Calculated properties

Task: estimate the SevenNet-l3i5+D3(BJ) (machine-learned potential) result for trigonal HfSnS2Se2 (space group P3m1).
Answer: volume 23.9 Å³/atom

Q: What does LDA give for rhombohedral ScAlO3 (space group R3m) (+2% uniaxial strain along [11-20]) (remark: doubtful)?
A: The mean electron effective mass is 1.47 m_e.